First-principles data

VMoPd (P4/nmm, No. 129); PBEsol; density of states within about 0.4 eV of the Fermi level 0.956 states/eV per atom
Ti4Cu2O (Fd-3m, No. 227), Ag(Ti) center (6-fold site), 1 in 16; SOGGA11; density of states within about 0.4 eV of the Fermi level 1.034 states/eV per atom; net spin moment of the cell 0.003 μB; largest spin moment on one atom 0.000 μB
TaCo2Ni (R-3m); r2SCAN; density of states within about 0.4 eV of the Fermi level 0.753 states/eV per atom
PuCoAl (P-62m, No. 189), In(Al) center, 11.1% In; GAM (remark: doubtful); density of states within about 0.4 eV of the Fermi level 2.105 states/eV per atom; spin polarisation near the Fermi level 69.66 %; net spin moment of the cell 43.16 μB; largest spin moment on one atom 5.334 μB
B3P2N (Cmcm, No. 63); r2SCAN+rVV10; formation energy -0.4 eV/atom
YAuBi2 (P4/nmm, No. 129); PBEsol; bulk modulus 71 GPa
FePd2Cu, (100) film, about 8 Å thick ({110} on the underlying tetragonal axes), with Ni for the outermost Cu; r2SCAN; work function 4.7 eV
wolframite-type MgWO4 (P2/c); PBEsol; calculated band gap 3.3 eV; vs experiment: band gap 4.06 eV (wolframite, direct, optical absorption)
HfPtNiIn, thin (110)-oriented layer, about 9 Å thick, with Cd for the outermost In; HSE06; calculated band gap 0.0 eV
Ir3Co (Pmmm, No. 47), neutral v(Ir) center (next to 4 Co and 8 Ir), 32-atom cell; PBEsol+DMFT; largest lasting moment of a d shell in the paramagnet 0.593 μB; largest instantaneous moment of a d shell 1.615 μB
TaFeCo2As2 (Pmc21); r2SCAN; density 10.46 g/cm³; mean distance to the nearest neighbour 2.396 Å; lattice constant a 3.689 Å; lattice constant b 6.976 Å; lattice constant c 6.225 Å; mean distance from Ta to its 15 nearest neighbours 2.865 Å
Mg2VI6 (P-1, No. 2); r2SCAN+D3(BJ); lattice constant a 4.128 Å; lattice constant b 8.369 Å; lattice constant c 9.307 Å